{"formula": "otherwise clean GaAs(110) surface", "case": "reaction H* + H* → H2(g) (recombinative desorption) at two bonded surface atoms (Ga-H and As-H), 1.35 nm² surface cell", "xc": "transition-state theory on HSE06-D3(BJ)//r2SCAN+rVV10", "remark": "r2SCAN+rVV10 missed its lab check on barriers; a higher saddle may lie on the way", "lg(k/s⁻¹) at 400 °C": 2.8, "lg(k/s⁻¹) at 550 °C": 4.7, "lg(k/s⁻¹) at 700 °C": 6.0}
{"formula": "H loss from cyclo[CCHCHCHCHCH]* to the surface, giving cyclo[CCCHCHCHCH]* + H*, on Ru(10-11)", "xc": "rev-vdW-DF2", "remark": "this method missed its lab check", "forward barrier E_a,fwd, referenced to the adsorbed reactant [eV]": 0.48}
{"formula": "amorphous InGaZnO4 quenched at 3 K/ps", "case": "O atom (bonded to 1 Ga and 2 Zn; 2.76 Å from the defect) at interstitial H (charge -1; as H on metal; nearest metals Ga at 1.6 Å, In at 2.1 Å, Zn at 2.6 Å, Zn at 3.2 Å and Zn at 3.3 Å)", "xc": "r²SCAN", "remark": "not checked against measurements; a learned potential made the glass; usually not the lowest form at this charge; includes a lasting rearrangement of the glass; without the cell's charged background, about 0.2 eV higher per unit of positive charge; with the core hole its sign may differ", "O 1s binding energy shift without final-state effects, relative to the O average in the defect-free film [eV]": -0.55, "change in the atom's initial-state O 1s binding energy on introducing the defect [eV]": 0.18}
{"formula": "tetragonal (P42/nmc) Hf0.5Zr0.5O2 with Ge on 9.38% of the cation sites", "case": "stress-free, one quasi-random Zr15Hf14Ge3O64 cell", "xc": "r2SCAN+rVV10", "ECN(Ge)": 4.0, "average bond length l_av of Ge [Å]": 1.789, "ECN(Hf)": 6.4, "average bond length l_av of Hf [Å]": 2.125, "ECN(Zr)": 6.4, "average bond length l_av of Zr [Å]": 2.137}
{"formula": "amorphous Ta2O5 with 4.7 OH per nm²", "case": "(dimethylamino)trimethylsilane adsorbed, 1.27 nm² cell, gas at 10 Pa", "xc": "transition-state theory on HSE06-D3(BJ)//r2SCAN+rVV10", "remark": "not checked against measurements; one patch of a glass that a learned potential made; the slab has a lower form", "log₁₀ of the equilibrium fractional surface coverage of the undissociated molecule at 250 °C, reactions excluded": -3.3}
{"formula": "amorphous mixed oxide of indium, gallium and zinc in the atomic proportions 1:1:2", "case": "O atom (neighbours Zn at 1.91 Å (which has 4 O), In at 2.05 Å (5 O), In at 2.26 Å (6 O)), quenched, defect-free, sample ID 1, 1 eV broadening applied, energy calibrant: measured ZnO peak", "xc": "r2SCAN with half a core hole", "remark": "such values missed their lab check; a learned potential made the glass", "energy position of peak 5 of 5 in the O K-edge X-ray absorption near-edge structure [eV]": 546.7}
{"formula": "elementary step SiHF* → SiH* + F* on the Si-terminated (011) surface of PtSi (axes b < a < c)", "xc": "RPBE//rev-vdW-DF2", "remark": "not checked against measurements", "reaction energy with each species adsorbed separately [eV]": -0.35}
{"formula": "Zn-Hf co-doped wurtzite Al0.67Sc0.33N with 8.33% Zn and 8.33% Hf on the cation sites", "case": "zero pressure, one Al24Sc16Hf4Zn4N48 SQS, single-domain state", "xc": "r²SCAN", "remark": "the same calculation in r2SCAN+rVV10 missed its lab check; uncertain, as one strain is very soft", "piezoelectric coefficient d31 [pm/V]": -13.8, "piezoelectric coefficient d15 [pm/V]": -2.1}
{"formula": "LaF3 (bulk)", "sg": "P-3c1", "case": "etch reaction LaF3(s) + NMe3(g) → LaF3(NMe3)(g)", "xc": "rev-vdW-DF2//r2SCAN+rVV10", "remark": "only r2SCAN+rVV10 has a lab check's verdict", "overall reaction energy, normalized per atom removed [eV]": 2.86}
{"formula": "the reaction SiClN(C(CH3)(NCH(CH3)2))(CH(CH3)2)* → SiN(C(CH3)(NCH(CH3)2))(CH(CH3)2)* + Cl* on Si-terminated CoSi2(111)", "xc": "rev-vdW-DF2", "remark": "the saddle is mainly another motion than the bond's breaking", "silicon-chlorine distance in the activated complex (bond being broken) [Å]": 2.17, "ν_imag of the transition state (magnitude, slab frozen) [cm-1]": 25, "q_ads(TS), net Bader charge [e]": -0.29, "ΔZPE‡ (forward) [eV]": -0.02}
{"formula": "freestanding HfO2 membrane with (001) faces and 6 cation layers, derived from the polar oIII polymorph (Pca2_1)", "case": "polar c axis, 1×2 cell, 2 OH⁻ on the P+ face, 2 H⁺ on the P− face and 1 Si_Hf per 52 Å², Si in the P− surface cation layer", "xc": "r2SCAN+rVV10", "remark": "not checked against measurements; includes a lasting rearrangement of the host; sensitive to the arrangement of H", "doping-induced shift of the vacuum level at the positive polar face relative to that at the negative polar face [eV]": -1.48}
{"formula": "gas-phase dissociative electron attachment e⁻ + Hf(NMe2)2(OiPr) → Hf(NMe2)2 + OiPr⁻", "xc": "ωB97M-V//ωB97X-D3(BJ)", "remark": "not checked against measurements", "thermochemical reaction threshold ΔE(0 K) [eV]": 3.22}
{"formula": "unmodified ZrO2(-111) in the monoclinic phase", "case": "ordered monolayer of the carboxylic acid C11H5F17O2 (R-COOH → RCOO* + H*, R = 1H,1H,2H,2H-perfluorodecyl, H* on a surface anion)", "xc": "rev-vdW-DF2", "remark": "not checked against measurements; a small difference, which magnifies errors", "differential reaction energy per molecule from 2.25 to 3.38 molecules/nm² (negative = favorable) [eV]": -2.3}
{"formula": "(101) face of alpha-cristobalite SiO2 carrying 4.9 hydroxyls per square nanometre as single silanols", "case": "Si atom (in Cl2H2NSi; bonded to N and 2 Cl, and to O of the surface) of the adsorbed product of the step O-SiCl3* + NH3 → O-SiCl2(NH2)* + HCl (earlier: SiCl4 binds at O-H and loses Cl as HCl), coverage = 0.61/nm2", "xc": "HSE06 ΔSCF on r2SCAN+rVV10 geometries", "remark": "not checked against measurements; the product may have lower forms", "Si 2p3/2 binding energy shift relative to Si bonded to 4 Cl in gas-phase SiCl4 [eV]": -1.24}
{"formula": "orthorhombic Pca2_1 Hf0.5Zr0.5O2 with Gd and Sc on 3.12% and 3.12% of the cation sites and compensating V_O on 1.56% of the O sites", "case": "0 GPa, one Hf15Zr15GdScO63 quasirandom supercell, spatially uniform +P to −P switching, tetragonal pathway", "xc": "r2SCAN+rVV10", "remark": "4f levels left out", "volume per cation at the transition state [Å3]": 33.68, "computed energy band gap (at the transition state) [eV]": 4.25}
{"formula": "MgO in the rock-salt structure with Be occupying 1 of the 16 Mg sites in the cell", "case": "biaxially strained (001) film, ε = -1%, Cm structure, pseudocubic axes a_pc ≤ b_pc", "xc": "GGA-PBEsol", "remark": "the same calculation in PBEsol on the r2SCAN+rVV10 structure missed its lab check", "optical relative permittivity parallel to a": 3.18, "ε^∞_bb": 3.18, "high-frequency dielectric constant along c": 3.21}